DFT results

With PBEsol, we obtain for YAlIn2F8 (P-1) a reciprocal of the direction-averaged inverse hole effective mass of 1.103 m0, a Voigt–Reuss–Hill shear modulus of 17.26 GPa, an aggregate Young's modulus Y (VRH) of 41.77 GPa, a maximum zone-centre vibrational frequency of the computational cell of 581.5 cm^-1, a VRH Poisson's ratio of 0.210 and a speed of sound (longitudinal, polycrystalline) of 3.278 km s⁻¹.
With PBEsol, we obtain for ordered Na2SnSe1.5S0.5Te (P1) a m_e* of 0.33 m0.
Calculations on BaB2GeO6 (R-3) with PET-OMat-S (machine-learned potential) (remark: without LO-TO splitting) yield a highest-frequency Γ mode without LO–TO splitting of 1190 cm^-1.
With PBEsol, we obtain for Nb3Cu2AuZn6 (Cmmm) a volume of 14.5 Å3/atom.
With PBEsol, we obtain for K2LiScI2Br4 (I4/m) a lowest optical phonon frequency at Γ (imaginary shown as negative) of 15.04 cm^-1, a mean electronic dielectric constant ε_∞ of 3.891, a static refractive index n(0) averaged over directions of 1.972 and a refractive index difference n_e − n_o of 0.053.
Calculations on ordered CsMg0.5Cd0.5As (P-4m2) with HSE06 yield a theoretical energy band gap of 1.22 eV.
With PET-OMat-S (machine-learned potential), we obtain for AlInGa2N2As2 (Pm) (+3% biaxial strain in the (001) plane) a lowest optical phonon frequency at Γ (imaginary shown as negative) of 77.75 cm^-1.
With HSE03, we obtain for MgMnNi4Au2N2 (I4/mmm) (-2% biaxial strain parallel to (100)) (remark: not the ground state; doubtful) a volume of 11.8 Å3/atom.
Calculations on Ga3Al3P2Sb4 (P3m1) with PBEsol yield a volume of 25.8 Å3/atom.
Calculations on cobalt aluminide (Pmmn) with PET-OMat-S (machine-learned potential) yield a lowest optical phonon frequency at Γ (imaginary shown as negative) of 145.1 cm^-1.
Calculations on InAl3P3Sb (P3m1) with r²SCAN yield a reciprocal of the direction-averaged inverse hole effective mass of 0.292 m0.
Calculations on Cs2LiBiCl6 (Fm-3m) with LDA yield a heat of formation of -1.82 eV atom⁻¹.